First-principles data

Q: What does RPBE ΔSCF on r²SCAN+rVV10 geometries give for a surface Ti atom (bonded to H and 5 N; 0.1 Å above the adsorbate-free surface's top heavy atom) beside the adsorbed product of the step SiH4 → SiH3* + H* on bare TiN(100) (coverage 0.86 per nm²) (remark: its lab check passed, but had no case like this; the program warned about the relaxation's electronic state; its calibration, in a metal, may not carry over; the product may have lower forms)?
A: The Ti 2p3/2 core-level binding energy (CLBE, Fermi-level reference, aligned to one measured peak) is 454.94 eV.